Relaxed structures from a DFT study of S on As's site next to a vacancy of Ga in GaAs (F-43m)

They can include metastable forms, forms that only their symmetry keeps from distorting, and reference structures, such as a clean host or a free molecule. Many lattices were held, and may come from another functional. Learned potentials proposed many of the starting structures, and made any amorphous part.

A supercell with the defect (31 As, 31 Ga and 1 S atoms, charge -2), relaxed in r2SCAN:
63
Lattice="0 0 -11.3358 11.3362 0 0 0 -11.3362 0" pbc="T T T"
As 1.381 -4.232 -9.971
As 9.933 -1.445 -9.959
As 1.429 -9.906 -9.914
As 7.094 -9.931 -9.919
As 4.24 -7.079 -9.93
As 9.924 -7.084 -9.935
As 7.083 -4.252 -9.922
As 4.263 -1.407 -9.907
Ga 5.662 -8.505 -8.509
Ga 11.317 -8.5 -8.496
Ga 8.505 -5.673 -8.504
Ga 2.816 -5.643 -8.526
Ga -0.001 -2.834 -8.49
Ga 5.682 -2.841 -8.488
Ga 2.818 -0.012 -8.483
Ga 8.523 -0.017 -8.506
As 4.251 -9.931 -7.076
As 9.939 -9.947 -7.066
As 1.406 -7.076 -7.088
As 7.088 -7.1 -7.083
As 4.248 -4.252 -7.088
As 9.917 -4.26 -7.072
As 1.414 -1.426 -7.059
As 7.109 -1.438 -7.061
Ga 2.82 -8.513 -5.66
Ga 8.512 -8.515 -5.659
Ga 5.666 -5.673 -5.666
Ga 0.07 -5.602 -5.611
Ga 2.765 -2.927 -5.622
Ga 8.584 -2.779 -5.587
Ga 11.242 -0.11 -5.59
Ga 5.664 -0.016 -5.647
As 9.913 -7.058 -4.258
As 7.098 -4.26 -4.254
As 1.382 -9.952 -4.246
As 7.104 -9.947 -4.231
As 4.235 -7.084 -4.246
As 4.212 -1.445 -4.237
As 1.25 -4.081 -4.133
As 10.108 -1.635 -4.062
Ga 2.737 -5.592 -2.952
Ga 5.674 -8.5 -2.853
Ga 8.58 -0.111 -2.929
Ga 2.824 -11.33 -2.795
Ga 11.327 -8.483 -2.843
Ga 8.559 -5.602 -2.764
Ga 5.68 -2.834 -2.835
As 10.038 -4.081 -1.584
As 9.924 -9.953 -1.453
As 4.199 -4.232 -1.453
As 4.256 -9.906 -1.405
As 7.082 -7.076 -1.429
As 1.395 -7.039 -1.439
As 7.112 -1.427 -1.42
S 1.484 -1.334 -1.351
Ga 11.219 -5.592 -0.097
Ga 8.548 -2.928 -0.069
Ga 0.039 -11.33 -0.011
Ga 2.805 -8.466 -0.029
Ga 8.51 -8.514 -0.015
Ga 5.644 -5.643 -0.018
Ga 2.82 -2.774 -0.014
Ga 5.687 -0.012 -0.016

A supercell with the defect (31 As, 31 Ga and 1 S atoms, charge -2), relaxed in HSE06:
63
Lattice="0 0 -11.3358 11.3362 0 0 0 -11.3362 0" pbc="T T T"
As 1.38 -4.233 -9.971
As 9.932 -1.446 -9.959
As 1.429 -9.906 -9.915
As 7.094 -9.93 -9.918
As 4.241 -7.078 -9.93
As 9.924 -7.083 -9.935
As 7.082 -4.25 -9.924
As 4.262 -1.406 -9.908
Ga 5.663 -8.504 -8.508
Ga 11.319 -8.5 -8.496
Ga 8.504 -5.67 -8.505
Ga 2.816 -5.643 -8.526
Ga -0.001 -2.834 -8.491
Ga 5.681 -2.838 -8.488
Ga 2.819 -0.01 -8.483
Ga 8.523 -0.017 -8.505
As 4.252 -9.93 -7.076
As 9.939 -9.946 -7.066
As 1.407 -7.076 -7.088
As 7.087 -7.097 -7.084
As 4.246 -4.25 -7.088
As 9.917 -4.26 -7.074
As 1.413 -1.425 -7.06
As 7.11 -1.437 -7.06
Ga 2.821 -8.514 -5.659
Ga 8.51 -8.515 -5.66
Ga 5.666 -5.67 -5.666
Ga 0.069 -5.605 -5.612
Ga 2.761 -2.93 -5.62
Ga 8.587 -2.78 -5.584
Ga 11.241 -0.111 -5.588
Ga 5.665 -0.016 -5.647
As 9.912 -7.061 -4.258
As 7.098 -4.26 -4.253
As 1.383 -9.954 -4.245
As 7.105 -9.947 -4.231
As 4.235 -7.083 -4.246
As 4.21 -1.445 -4.239
As 1.238 -4.076 -4.128
As 10.115 -1.643 -4.056
Ga 2.733 -5.592 -2.954
Ga 5.674 -8.5 -2.851
Ga 8.583 -0.113 -2.931
Ga 2.824 -11.334 -2.792
Ga 11.328 -8.486 -2.843
Ga 8.56 -5.604 -2.764
Ga 5.679 -2.834 -2.835
As 10.043 -4.075 -1.594
As 9.925 -9.955 -1.451
As 4.198 -4.233 -1.454
As 4.255 -9.906 -1.405
As 7.083 -7.076 -1.427
As 1.394 -7.04 -1.44
As 7.111 -1.425 -1.421
S 1.487 -1.334 -1.347
Ga 11.216 -5.592 -0.1
Ga 8.55 -2.93 -0.072
Ga 0.041 -11.334 -0.01
Ga 2.805 -8.464 -0.028
Ga 8.511 -8.514 -0.013
Ga 5.644 -5.643 -0.018
Ga 2.821 -2.776 -0.013
Ga 5.687 -0.011 -0.015

A supercell with the defect (31 As, 31 Ga and 1 S atoms, charge -2), relaxed in PBEsol:
63
Lattice="0 0 -11.3358 11.3362 0 0 0 -11.3362 0" pbc="T T T"
As 1.374 -4.231 -9.978
As 9.932 -1.447 -9.963
As 1.432 -9.902 -9.913
As 7.096 -9.931 -9.915
As 4.239 -7.077 -9.931
As 9.926 -7.077 -9.943
As 7.084 -4.251 -9.927
As 4.266 -1.404 -9.904
Ga 5.661 -8.504 -8.508
Ga 11.315 -8.499 -8.496
Ga 8.503 -5.673 -8.507
Ga 2.813 -5.64 -8.529
Ga -0.001 -2.833 -8.491
Ga 5.686 -2.839 -8.485
Ga 2.82 -0.008 -8.482
Ga 8.526 -0.019 -8.502
As 9.947 -9.956 -7.057
As 4.255 -9.931 -7.074
As 1.405 -7.073 -7.087
As 7.088 -7.1 -7.083
As 4.246 -4.251 -7.086
As 9.916 -4.262 -7.075
As 1.414 -1.425 -7.059
As 7.121 -1.445 -7.049
Ga 2.82 -8.515 -5.659
Ga 8.51 -8.521 -5.66
Ga 5.664 -5.674 -5.667
Ga 0.068 -5.602 -5.61
Ga 2.759 -2.93 -5.619
Ga 8.598 -2.79 -5.572
Ga 11.241 -0.13 -5.574
Ga 5.668 -0.019 -5.644
As 9.909 -7.059 -4.261
As 7.095 -4.262 -4.253
As 1.379 -9.956 -4.247
As 7.113 -9.956 -4.224
As 4.227 -7.077 -4.244
As 4.207 -1.447 -4.238
As 1.208 -4.046 -4.121
As 10.15 -1.689 -4.021
Ga 2.719 -5.578 -2.964
Ga 5.675 -8.499 -2.855
Ga 8.596 -0.13 -2.93
Ga 2.823 -11.331 -2.788
Ga 11.326 -8.485 -2.845
Ga 8.561 -5.602 -2.766
Ga 5.678 -2.834 -2.834
As 10.051 -4.046 -1.627
As 9.923 -9.956 -1.455
As 4.192 -4.231 -1.459
As 4.257 -9.903 -1.403
As 7.084 -7.074 -1.43
As 1.389 -7.03 -1.445
As 7.112 -1.425 -1.42
S 1.474 -1.342 -1.36
Ga 11.207 -5.578 -0.115
Ga 8.552 -2.93 -0.076
Ga 0.046 -11.331 -0.011
Ga 2.802 -8.459 -0.033
Ga 8.51 -8.515 -0.014
Ga 5.64 -5.64 -0.021
Ga 2.82 -2.768 -0.014
Ga 5.688 -0.009 -0.015

A supercell with the defect (31 As, 31 Ga and 1 S atoms, charge -2), relaxed in RPBE:
63
Lattice="0 0 -11.3358 11.3362 0 0 0 -11.3362 0" pbc="T T T"
As 1.372 -4.235 -9.979
As 9.931 -1.449 -9.963
As 1.43 -9.906 -9.917
As 7.096 -9.931 -9.914
As 4.239 -7.078 -9.931
As 9.927 -7.076 -9.944
As 7.086 -4.25 -9.933
As 4.262 -1.407 -9.908
Ga 5.661 -8.503 -8.509
Ga 11.317 -8.498 -8.494
Ga 8.502 -5.672 -8.508
Ga 2.81 -5.64 -8.532
Ga 0.001 -2.833 -8.489
Ga 5.686 -2.839 -8.484
Ga 2.82 -0.008 -8.483
Ga 8.527 -0.02 -8.503
As 9.947 -9.958 -7.055
As 4.256 -9.932 -7.074
As 1.405 -7.069 -7.081
As 7.088 -7.1 -7.083
As 4.237 -4.25 -7.084
As 9.917 -4.263 -7.073
As 1.416 -1.422 -7.056
As 7.125 -1.446 -7.045
Ga 2.819 -8.516 -5.66
Ga 8.51 -8.52 -5.66
Ga 5.663 -5.672 -5.669
Ga 0.074 -5.592 -5.599
Ga 2.749 -2.933 -5.61
Ga 8.607 -2.785 -5.563
Ga 11.234 -0.138 -5.567
Ga 5.668 -0.02 -5.643
As 9.909 -7.056 -4.262
As 7.097 -4.263 -4.254
As 1.376 -9.957 -4.25
As 7.116 -9.958 -4.223
As 4.226 -7.076 -4.244
As 4.208 -1.449 -4.239
As 1.189 -4.023 -4.093
As 10.172 -1.709 -3.998
Ga 2.713 -5.573 -2.969
Ga 5.677 -8.498 -2.853
Ga 8.603 -0.137 -2.936
Ga 11.326 -8.482 -2.844
Ga 8.571 -5.591 -2.761
Ga 5.681 -2.833 -2.833
Ga 2.817 -0.001 -2.793
As 10.077 -4.023 -1.645
As 9.921 -9.957 -1.457
As 4.191 -4.235 -1.462
As 4.253 -9.906 -1.404
As 7.09 -7.069 -1.429
As 1.39 -7.028 -1.444
S 1.451 -1.365 -1.384
As 7.114 -1.422 -1.418
Ga 11.201 -5.573 -0.121
Ga 8.56 -2.933 -0.085
Ga 2.8 -8.459 -0.035
Ga 8.511 -8.516 -0.015
Ga 5.638 -5.64 -0.024
Ga 2.812 -2.773 -0.022
Ga 0.041 -0.001 -0.018
Ga 5.687 -0.008 -0.014
